Within r²SCAN+rVV10, the reaction Zr-O + H2O → Zr-OH + H-O of one molecule with one Zr-O bond in amorphous-phase Zr2Al2O7 (at one typical 2.28 Å bond of the attacked ZrO8 unit, leaving-group O attached to 2 Al and 2 Zr, its other bonds at 99°, 102° and 135° to this one) (remark: a learned potential made the glass; other bonds change too; the attacked bond doesn't fully break) is found to have a zero-point energy correction to the reaction energy (relative to the free gas and the empty glass) of 0.15 eV.
An O atom (bonded to 1 In and 3 Zn; 3.10 Å from the defect) at an O vacancy holding one H (charge +1; as H on metal; the missing O was bonded to 2 In and 2 Zn; nearest metals Zn at 2.2 Å, In at 2.2 Å, Zn at 2.6 Å, Zn at 2.6 Å and In at 2.7 Å) in amorphous In-Ga-Zn-O (In:Ga:Zn = 5:1:6) was studied in HSE06 on r²SCAN geometries (remark: such values missed their lab check; a learned potential made the glass), where its nuclear quadrupole coupling constant C_Q of ¹⁷O equals -2.80 MHz.
The reaction O-H* + RuCp2 → O-Ru(C5H5)* + CpH (RuCp2 = bis(cyclopentadienyl)ruthenium) on amorphous HfO2 with 6.7 OH per 100 Å² of surface (1.19 nm² periodic slab model) was studied in r²SCAN+rVV10 (remark: this method missed its lab check on barriers; one patch of a glass that a learned potential made), where its activation energy Ea referenced to the adsorbed state equals 2.12 eV and its apparent activation energy relative to the separated reactants equals 1.04 eV.
Within RPBE//rev-vdW-DF2, the reaction NH3* → NH2* + H* on Mo(110) precovered with 7.1 NH per nm² (1.12 nm² cell) (remark: the layer rearranges into a lower form than its reference; the layer has a lower arrangement that the search missed; counts from the reactant's rearranged layer; the search may have missed a lower arrangement of the layer) is found to have a barrier height from the adsorbed reactant to the transition state of 0.76 eV.
aqueous-phase [In(C2H6O2)(H2O)5]3+ (octahedral, singlet, ligand bound by 1 alcohol OH, protonated at alcohol O and coordinated alcohol O; ligand, in any protonation state: ethylene glycol) was studied in ωB97M-V/SMD//B3LYP-D4 with no outer waters, where its IAO charge on In equals 1.74 e, its intrinsic atomic orbital charge on the ethylene glycol ligand equals 0.35 e, its average net charge per water ligand from IAO population analysis equals 0.18 e and its IAO partial charge of the most positively charged hydrogen atom equals 0.451 e.
zb-AlN:Sr,Sn with Sr on 16.7% and Sn on 16.7% of cation sites (fully relaxed Al32Sr8Sn8N48 supercell, one special quasi-random structure) was studied in r²SCAN+rVV10, where its N effective coordination number equals 3.4 and its mean bond distance of N to its bonded neighbours equals 1.945 angstrom.
Within PBE0-D3(BJ), gaseous Si(NHiPr)(NMe2)3 is found to have a shortest centre–ligand Si–N bond length of 1.715 angstrom, a longest Si–N coordination distance at the Si center of 1.720 angstrom, a q(Si) of the central atom, IAO of 1.49 e and an atoms-in-molecules (AIM) charge of the central Si atom of 3.16 e.
the gas-phase dissociative ionization e⁻ + InMe2(SH) → InMe(SH)⁺ + CH3 + 2 e⁻ was studied in PBE0-D3(BJ)//ωB97X-D3(BJ) (remark: not checked against measurements), where its thermochemical threshold at 0 K equals 9.11 eV.
Within PBEsol on rescaled r²SCAN geometries, a substrate-free layer, 1.78 nm thick, parallel to the (101) plane of MoSi2 (I4/mmm, #139) (18 atomic layers thick, Si surface and Mo subsurface layers on each side, 0.99 Å apart before relaxation) is found to have a density of states at the Fermi level of 0.312 states/(eV atom).
Within HSE06, wurtzite GaN co-doped with Zn (8.33% of cation sites) and Hf (8.33% of cation sites) (fully relaxed Ga40Zn4Hf4N48 supercell, one special quasi-random structure) (remark: not checked against measurements) is found to have a static dielectric constant perpendicular to c at fixed strain of 9.81 and a c-axis static dielectric constant, strain-clamped of 12.37.
Within B2GP-PLYP-D3(BJ)//ωB97X-D3(BJ), the gas-phase dissociative ionization e⁻ + WCp2H2 → WCp2H + H⁺ + 2 e⁻ (remark: not checked against measurements) is found to have a thermochemical threshold at 0 K of 16.71 eV.
Bis(ethylcyclopentadienyl)ruthenium adsorbed on a full inhibitor layer of HCOOH (bound by HCOOH + OH* → CHO2* + H2O; 4.1 per nm²), less one molecule per cell, on amorphous SiO2 with 4.1 OH per 100 Å² of surface (surface cell area 1.45 nm², p = 10 Pa) was studied in transition-state theory on rev-vdW-DF2//r²SCAN+rVV10 (remark: not checked against measurements; one patch of a glass that a learned potential made; the slab has a lower form; with estimated vibrations), where its log10 θeq of the intact molecule at 250 °C, neglecting reactions equals -7.9.
Within HSE06 on r²SCAN+rVV10 geometries, wurtzite AlN with Mg on 8.33% of the cation sites and Ti on 8.33% of the cation sites (stress-free, one quasi-random Al40Mg4Ti4N48 cell, lowest unconstrained path found for polarization reversal in 48 formula units) is found to have a calculated band gap Eg (at the transition state) of 3.20 eV.
Within RPBE on rescaled rev-vdW-DF2 geometries, Ta substituting for one Si atom at a depth of 0.4 Å in Si-terminated TaSi2(10-12) (remark: the same calculation in rev-vdW-DF2 missed its lab check on pure metals) is found to have an E_f(Ta_Si) with respect to solid Ta and Si of 1.86 eV and a segregation energy ΔE_seg referenced to a like site 4.2 Å beneath the surface (negative values favour this site) of 0.09 eV.
the dissociation of adsorbed CO2 into adsorbed CO and O on Rh(211) was studied in optB88-vdW//rev-vdW-DF2 (remark: not checked against measurements), where its reaction energy with each species adsorbed separately equals -0.70 eV.
The initial uptake of tetrakis(tert-butoxo)hafnium with no inhibitor on bare Cu(111) surface relative to amorphous Ta2O5 with 4.7 OH nm⁻² (P_prec = 10 Pa) was studied in transition-state theory on rev-vdW-DF2//r²SCAN+rVV10 (no better than guessing on published processes) (remark: this method missed its lab check on sticking probabilities; first steps on ideal surfaces, not a film's selectivity; one patch of a glass that a learned potential made; the slab has a lower form; this approach missed its lab check on selectivity; uptake on Ta2O5 may be too high), where its log10[uptake rate on Cu(111) / uptake rate on Ta2O5] at 150 °C equals -5.1.
the gas-phase ion-pair formation e⁻ + AlH(vinyl) → AlH⁺ + C2H3⁻ + e⁻ was studied in CCSD(T)//ωB97X-D3(BJ) (remark: not checked against measurements), where its thermochemical threshold at 0 K equals 9.92 eV.
Within r2SCAN, the As_C defect in diamond (C) (energetically preferred configuration in each charge state) is found to have a diagonal component of the isotropic elastic dipole tensor, P11 = P22 = P33 (charge state +1, EF at VBM, positive for lattice expansion) of 31.3 eV.
Within rev-vdW-DF2, a bilayer of H-MoSTe (S-Mo-Te from the bottom) on WSe2 sliding from AbA BcB to AbA CaC stacking (bottom-up stacking notation, uppercase anions, strained into a commensurate 1×1 cell) (remark: not checked against measurements) is found to have a lattice constant of 3.319 angstrom, a Δ(V_vac,top − V_vac,bottom) of 149.1 mV and a 2D switchable OOP polarization (half the absolute change in dipole moment per area) of 0.660 pC/m.
Within LAK + Boltzmann transport with a constant relaxation time, ScRuGe (P-62m) (r2SCAN structure) (remark: the same calculation in r2SCAN missed its lab check on Hall coefficients for a constant mean free path; the mean Hall coefficient's sign depends on the scattering that is assumed; so anisotropic that a polycrystal's value can lie far from the mean; numerically unsure, as it hardly conducts in one direction) is found to have an ordinary low-field Hall coefficient RH for B ∥ a at 295 K (negative for electrons) of 2.81 ×10⁻¹⁰ m³/C, a normal Hall coefficient at 295 K in a weak magnetic field parallel to c (negative for n-type conduction) of 55.2 ×10⁻¹⁰ m³/C and an ordinary Hall coefficient R0 in the weak-field limit at 295 K, averaged over directions (negative for electron-like carriers) of 20.3 ×10⁻¹⁰ m³/C.
Within LAK on r²SCAN geometries, an O atom (bonded to 1 In, 1 Ga and 1 Zn; to 1 In, 1 Ga and 2 Zn without the defect; 2.83 Å from the defect) at an O vacancy holding one H (charge +1; as H on metal; the missing O was bonded to 1 In and 2 Zn; nearest metals Zn at 1.5 Å, Zn at 1.6 Å, In at 2.5 Å, Ga at 2.9 Å and Zn at 3.4 Å) in amorphous InGaZnO4 of low density (5.53 g/cm³) (remark: such values missed their lab check; a learned potential made the glass; the sign means little, as η is near 1) is found to have a nuclear quadrupole coupling constant C_Q of ¹⁷O of 3.07 MHz.
A substrate-free layer, 0.22 nm thick, parallel to the (0001) plane of NbSi2 (P6222, #180) (1 atomic layer, in a competing nonmagnetic state) was studied in PBEsol on rescaled r²SCAN geometries (remark: not checked against measurements; another spin state competes), where its specific ballistic conductance Gb/A along [11-20] at T = 300 K equals 1.76 ×10¹⁵ S/m² and its specific ballistic conductance Gb/A along [10-10] at T = 300 K equals 1.83 ×10¹⁵ S/m².
Within r²SCAN+rVV10, the ligand transfer F* + Si(CH3)4 → CH3* + SiF(CH3)3, which hands CH3 to a top Ga atom (originally bonded to 3 F and 2 O) on fluorinated β-Ga2O3(010), with 11.6 F per nm² (1.37 nm² cell) (remark: the product has a lower form; the surface is metastable, as it has a lower form) is found to have a product-state length of the new C-Ga bond of 1.94 angstrom.
TiF/C54-TiSi2(131) (Si/Ti-terminated, axis convention a < b < c) was studied in optB88-vdW//rev-vdW-DF2 (remark: the same calculation in rev-vdW-DF2 missed its lab check), where its formation energy with Ti(s), HF(g) and H2(g) as reference states equals -2.36 eV.